Computed values

rev-vdW-DF2 predicts that the reaction SiBrN(CH3)2* → N(CH3)2* + SiBr* on Mo/Si-terminated tetragonal MoSi2(110) (remark: this method missed its lab check) has an activation barrier relative to the adsorbed reactant of 0.87 eV.
GGA-PBEsol predicts that random substitution of aluminum by indium in aluminium in Fm3̄m (25.0 for every 100 atomic sites of the perfect crystal) (remark: a cell changed shape, which a film might not allow) has a typical spacing from one indium atom to the closest other indium atom of 3.03 Å, a typical nearest-neighbor distance from In to Al of 2.93 Å and a typical spacing from one aluminum atom to the closest other aluminum atom of 2.80 Å.
DD-r2SCAN gives a Sb dopant on a Zr site (SbZr) in monoclinic zirconium(IV) oxide in P2₁/c (overall spin moment 1 μB when the defect charge is 0, 0 μB when it is -1) (remark: one charge is never the lowest (negative U); such values missed their lab check) a vertical transition energy for radiative electron capture, initial charge state 0 of 1.53 eV and a vertical defect-to-conduction-band transition energy, initial charge -1 of 3.96 eV.
rev-vdW-DF2 predicts that SiH₂Br₂* dissociation into SiH₂Br* + Br* on ScSi(010) (Sc/Si termination, c < a < b setting) (remark: not checked against measurements; an adsorbate has partly split; a bond is so stretched that an adsorbate may be little more than its pieces) has an energy change of the surface reaction, each species adsorbed on its own of -0.73 eV.
harmonic transition-state theory on optB88-vdW//rev-vdW-DF2 predicts that SiCl₃I(ads) → SiCl₂I(ads) + Cl(ads) on C54-TiSi₂(131) (Si/Ti termination, a < b < c) (remark: the same calculation in rev-vdW-DF2 missed its lab check on barriers; it probably has a faster way to split; further bonds break past the saddle) has a 300 °C reverse rate constant per site at unit coverages, log10(k/s⁻¹) of -1.8 and a log₁₀ of the surface reaction probability per collision from the gas phase at 300 °C of 0.0.
rev-vdW-DF2 predicts that the band of the antisymmetric deformation of CH3 bonded to C (4 modes per cell) at the reacting site after the step O-AlMe(OiPr)* + H2O → O-Al(OH)(OiPr)* + CH4 (earlier: AlMe2(OiPr) monomer binds at O-H and loses Me as CH4) on amorphous InGaZnO₄ with a surface OH density of 6.9 nm⁻² (cell covering 1.2 square nanometres) (remark: such values missed their lab check in r2SCAN+rVV10; one small patch, and a learned potential made the glass; the product may have lower forms) has an intensity-weighted harmonic frequency ΣI_iω_i/ΣI_i of 1443 cm-1.
PBEsol on HSE06 geometries predicts that the Ge–F complex (GeAl–FO) in corundum (aluminum(III) oxide) (q = +1, S = 1/2, approximately C1 symmetry) (remark: this charge is never the stable one) has a total spin-up minus spin-down population of the Al atoms of 0.02 electrons, a total spin-up minus spin-down population of the F atoms of 0.09 electrons, a total spin-up minus spin-down population of the Ge atoms of 0.41 electrons and a total spin-up minus spin-down population of the O atoms of 0.48 electrons.
HSE06 ΔSCF on r2SCAN+rVV10 geometries predicts that an O atom (bonded to H and C, and to Zn of the surface; donating an H bond to O) of intact adsorbed hexafluoroacetylacetone (enol) on hydroxylated (0001) slab of wurtzite ZnO (bridging OH: 5.6 nm⁻²) (adsorbed at a surface density of 0.92 × 10¹⁴ per cm²) (remark: not checked against measurements; the slab has an unscreened polarization field; a bond of the surface opens) has an O 1s core-level shift (CLS) vs. O bonded to H and C in gas-phase Hhfac of -4.45 eV.
RPBE at r2SCAN's lattice gives the Li–Cu complex (Liᵢ–Cu_Ga) in zinc-blende gallium monoarsenide (charge -1, C3v symmetry, local vibrational mode: the 2nd highest of 2, 2-fold degenerate) a vibrational wavenumber in the harmonic approximation using a cell with 64 sites and a single k point of 348 cm-1.
PBEsol on r2SCAN geometries predicts that Zr diffusing by the vacancy mechanism in Al1 Mo3 in Pm3̄n (substitutional on the Mo site, paired with V_Mo) (remark: not checked against measurements) has a solute–vacancy binding energy (positive = attractive) of 0.66 eV.
r2SCAN ΔSCF on r2SCAN+rVV10 geometries predicts that a Cl atom (in Cl4W; bonded to W, and to Hf of the surface; Cl-W 2.64 Å, Cl-surface Hf 2.59 Å) of the adsorbed product of the step O-H* + WCl5 → O-WCl4* + HCl on hydroxylated monoclinic HfO2(-111), with 2.3 terminal OH and 2.3 bridging OH per nm² (coverage 0.76 per nm²) (remark: not checked against measurements; the product may have lower forms) has a ΔBE(Cl 2p3/2) vs. Cl bonded to H in HCl(g) of -3.75 eV, a Cl 2p3/2 CLS in the initial-state approximation, relative to Cl bonded to H in isolated HCl molecules of -0.99 eV and a final-state contribution to the Cl 2p3/2 core-level shift relative to Cl bonded to H in gas-phase HCl of -2.76 eV.
RPBE on rescaled r2SCAN geometries gives the interstitial-substitutional B-F pair, with F replacing Mo and displaced from the ideal lattice site, in molybdenum in Im3̄m (108-site cell, pair separation 3.09 Å, 2 common host neighbours, B with 6 and F with 5 Mo neighbours) (remark: not checked against measurements; may include binding to the vacancy beside F; the interaction reaches far, so further shells and periodic images may matter) a binding energy of the complex (positive if association is favoured) of 0.168 eV.
r2SCAN with semicore states gives an O atom (bonded to 4 In at 2.08 to 2.23 Å) in amorphous In-Zn oxide (In:Zn = 5:1) (defect-free, quenched sample 4) (remark: such values missed their lab check; a learned potential made the glass) a ¹⁷O C_Q of 2.80 MHz.
rev-vdW-DF2 gives an ordered monolayer of the alcohol C4H10O (R-OH → RO* + ½ H2, R = butyl) on bare (100) surface of TiN (4.48 molecules per square nanometre, with 2 in the computational cell) (remark: this kind of calculation missed its lab check; such changes were mostly too negative) a work function shift relative to the uncoated surface of 0.27 eV.
r²SCAN predicts that an In atom (bonded to 5 O; 2.47 Å from the defect) at an O vacancy with two H 3.6 and 3.9 Å away (charge +2; as one H on metal and a hydroxyl; the missing O was bonded to 1 In and 3 Zn; the metals nearest to the vacant site are Zn at 1.7 Å, Zn at 2.2 Å, Zn at 2.2 Å, In at 2.5 Å and Zn at 3.0 Å) in amorphous oxide with a metal composition of In:Ga:Zn = 2:1:3 (remark: such values missed their lab check, which had only other elements; a learned potential made the glass) has a QCC C_Q for In-115 of 389 MHz and a quadrupolar asymmetry parameter η_Q of 0.14.
RPBE//r2SCAN+rVV10 predicts that the reaction 1/2 F2(g) → F(surface) on initially bare Ru(10-10), after adsorbing 4.4 F per nm² (0.92 nm² cell) (remark: r2SCAN+rVV10 missed its lab check; its electronic state is in doubt; r2SCAN+rVV10's magnetism here may be an artefact) has a coverage-averaged reaction energy, 0 → this coverage of -3.06 eV and an average ΔE of reaction over the coverage range from 2.2 per nm² to the present coverage of -3.04 eV.
GGA-PBEsol gives polar Pca2₁ ZrO₂ with cation-site fractions of 6.25% La and 6.25% Nb (on a (001) polar-phase template at +2% epitaxial strain, in its own energetically favored orientation, one Zr₂₈La₂Nb₂O₆₄ quasirandom configuration) (remark: not checked against measurements) an energy referenced to the polar Pca21 film of -9.2 meV per formula unit.
GGA-PBEsol predicts that the band of the C-C stretch of CH3 bonded to C (the lower in wavenumber of 2 such; 2 modes per cell) at the reacting site after the step O-SiMe3* + [AlMe2(OiPr)]2 → O-Al2Me3(OiPr)2* + SiMe4 (earlier: SiMe3(NMe2) binds at O-H and loses NMe2 as HNMe2) on α-cristobalite SiO₂(101) with a single-silanol density of 4.9 nm⁻² (cell covering 1.6 square nanometres) (remark: not checked against measurements; the product may have lower forms; rough, from few k-points) has an integrated IR absorption intensity per cell, summed over both in-plane polarisations of 150 km/mol.
GGA-PBEsol gives a CuInP2S6-type monolayer of CuYP2S6 (relaxed from a polar start, dipole pointing up) (remark: not checked against measurements; another form is lower than the polar one) a calculated energy gap of 1.88 eV.
LDA gives wurtzite Al0.67Sc0.33N with Hf on 8.33% of the cation sites and C on 8.33% of the anion sites (stress-free, one quasi-random Al28Sc16Hf4C4N44 cell, single domain) (remark: not checked against measurements) a piezoelectric tensor component e33 of 3.56 C m⁻², a piezoelectric tensor component e31 of -0.90 C m⁻², a piezoelectric tensor component e15 of -0.18 C m⁻² and an effective piezoelectric stress coefficient e31,f of a clamped film of -4.06 C m⁻².
PBE0-D3(BJ)//ωB97X-D3(BJ) predicts that the gas-phase ligand exchange Ti(N(CH3)2)2Cl2 + AlH3 → TiH(N(CH3)2)2Cl + AlH2Cl (remark: not checked against measurements) has a reaction enthalpy ΔH_r (298 K) of 31.8 kJ/mol.
PBE0-D3(BJ) on r2SCAN+rVV10 geometries predicts that one NO molecule in OSG (SiCOH) with one methyl group per Si atom (modeled as Si₂₂C₂₂O₃₃H₆₆) (site of lowest insertion energy in one supercell, nearest atom of the unperturbed glass 2.36 Å from its center, tightest contact O–H 2.67 Å) (remark: not checked against measurements; the glass is a bond-switching model; the search can miss sites where the gas takes an electron or reacts) has a ΔE_sol (free gas → dissolved state, negative if exothermic) of -0.23 eV.
PBEsol + harmonic transition-state theory on rescaled r2SCAN geometries and vibrations gives Brᵢ migration in hafnium(III) nitride in Fm3̄m (Br_N at rest (N ejected), p(Br₂) = 1 bar, infinite dilution, compound formation suppressed) (remark: not checked against measurements; the small cell strains the interstitial, raising its energy; the small cell strains the saddle, raising its energy) a log₁₀[Φ/(atoms m⁻¹ s⁻¹)] at 100 °C of -154.1, a log₁₀[Φ/(atoms m⁻¹ s⁻¹)] at 400 °C of -77.8 and a log₁₀[Φ/(atoms m⁻¹ s⁻¹)] at 800 °C of -42.4.
r2SCAN (VASP) gives substitutional Sb solute on the Se site at the (0001) deformation fault (I2) in cadmium(II) selenide in P6₃mc (charge state -1, relative to its bulk site on the lower-energy side of the polar fault) (remark: not checked against measurements; uncertain by about 0.01 eV from the potential step across the fault) a site energy at 0.4 Å from the fault center toward the anion face (cubic stacking) of 0.004 eV, a segregation energy in a cubic-stacked layer 3.1 Å from the fault centre towards the cation face of -0.007 eV, a site energy at 4.0 Å from the fault center toward the anion face (hexagonal stacking) of 0.036 eV and a site energy at 11.1 Å from the fault center toward the anion face (hexagonal stacking) of 0.052 eV.